Calculated properties

crystal; system; functional; remark; initial-state Ga 1s binding-energy shift (relative to its element's mean in the defect-free film) [eV]; initial-state Ga 1s binding-energy shift (relative to the same atom without the defect) [eV]
amorphous InGaZnO4 of low density (4.75 g/cm³); "Ga atom (bonded to 4 O; 3.93 Å from the defect) at an O vacancy holding one H (charge -1; as H on metal; the missing O was bonded to 1 Ga and 2 Zn; nearest metals Ga at 1.8 Å, Zn at 2.3 Å, Zn at 2.7 Å, In at 3.1 Å and Ga at 3.8 Å)"; r2SCAN meta-GGA; "not checked against measurements; a learned potential made the glass; metals trap two of the electrons, and in HSE06 such forms are almost never as stable as charge +1; without the cell's charged background, about 0.2 eV higher per unit of positive charge; with the core hole its sign may differ"; -0.44; 0.10